{"formula": "monoclinic NiAgCu2", "sg": "P21/m", "case": "(010) surface, 7.9 Å thin film", "xc": "r2SCAN+rVV10", "remark": "doubtful: it includes the strain energy of another functional's geometry", "surface energy γ [J m⁻²]": 1.7}
{"formula": "monoclinic Ga5AlPAs5", "sg": "Pm", "case": "neutral antisite aluminum on the gallium sublattice (site 2 of 5), pure-element reservoirs, 24-atom supercell", "xc": "MACE-MPA-0 (machine-learned potential)", "formation energy E_f [eV]": -0.3}